Simulation summary

Within DD-r2SCAN, N on O's site next to Ti on Hf's site in monoclinic HfO2 (P21/c) (in its lowest form at each charge) (remark: not checked against measurements) is found to have a charge-state transition level (2+/3+) referenced to the VBM of 1.92 eV, a pressure coefficient of the (+3/+2) transition level relative to the valence band maximum of -11 meV/GPa and a ∂(E_CBM − ε(+3/+2))/∂P of 19 meV/GPa.
Within DD-RSH-CAM + a hydrogenic model with r2SCAN's band mass, boron substituting for nitrogen in indium(III) nitride (remark: an unsure finite-size correction; this method missed its lab check) is found to have a charge-state transition level (+/2+) referenced to the VBM of 0.66 eV, a charge-state transition level (+/2+) under the CBM of 0.02 eV, a charge-state transition level (0/+) referenced to the VBM of 0.68 eV and a donor ionization energy (0/+) of 0.00 eV.
Within DFT-HSE06, the potassium interstitial in alpha-quartz silicon dioxide (net magnetization 1 μB (q = 0), 0 μB (q = -1), metastable geometry for q = 0) (remark: one charge is never the lowest (negative U)) is found to have an acceptor ionization energy (-/0) of 5.40 eV and a charge-state transition level (-/0) under the CBM of 2.42 eV.
A vacancy on the carbon sublattice paired with a vacancy on the carbon sublattice in 3C-carborundum (ground-state structure at each charge state q) was studied in DFT-HSE06 (remark: not checked against measurements), where its charge-state transition level (+/2+) referenced to the VBM equals 1.41 eV, its pressure coefficient of the (+2/+1) transition level relative to the valence band maximum equals -4 meV/GPa and its ∂(E_CBM − ε(+2/+1))/∂P equals 2 meV/GPa.
An antimony substitutional in elemental silicon was studied in HSE06 + a hydrogenic model with r2SCAN's band mass (remark: this method missed its lab check), where its charge-state transition level (0/+) referenced to the VBM equals 1.11 eV and its donor ionization energy (0/+) equals 0.03 eV. Experimentally, Si (Fd-3m) has a defect level above the valence band of 1.07 eV (for Sb, donor) and a defect level below the conduction band of 0.043 eV (for Sb, donor, shallow).
Within r2SCAN+rVV10, substitutional Cu on the In site in freestanding InSe monolayer (remark: such values missed their lab check) is found to have a charge-state transition level (+/2+) referenced to the VBM of -0.68 eV, a charge-state transition level (+/2+) under the CBM of 2.75 eV, a (+2/+1) charge transition level relative to the vacuum level of -6.95 eV, a charge-state transition level (0/+) referenced to the VBM of 0.02 eV, a donor ionization energy (0/+) of 2.06 eV and a (+1/0) charge transition level relative to the vacuum level of -6.25 eV.
A calcium substitutional in diamond (carbon) was studied in G0W0@r2SCAN + r2SCAN relaxation energies (remark: the host's gap may be too narrow; a doubtful quasiparticle; not converged with the cell's size; not checked against measurements), where its charge-state transition level (0/+) referenced to the VBM equals 2.06 eV.
Y_S defect in a free-standing 2H-MoS2 monolayer was studied in DFT-HSE06 (remark: such values missed their lab check), where its charge-state transition level (0/+) referenced to the VBM equals 0.65 eV, its donor ionization energy (0/+) equals 1.57 eV, its (+1/0) charge transition level relative to the vacuum level equals -5.72 eV, its acceptor ionization energy (-/0) equals 1.71 eV, its charge-state transition level (-/0) under the CBM equals 0.51 eV and its (0/-1) charge transition level relative to the vacuum level equals -4.66 eV.